First-principles data

- NaTl2 (space group I4/mmm): r2SCAN ε′(633 nm) -11, ε_2 at 633 nm 30
- tetragonal Sc5Ni4Au (space group No. 123): r2SCAN ε′(633 nm) -1.0, ε_2 at 633 nm 6.4
- tetragonal YPt2Si2 (space group No. 139): r2SCAN ε′(633 nm) -2.7, ε_2 at 633 nm 12
- hexagonal BaPtAu3 (space group No. 194): r2SCAN ε′(633 nm) 2.6, ε_2 at 633 nm 17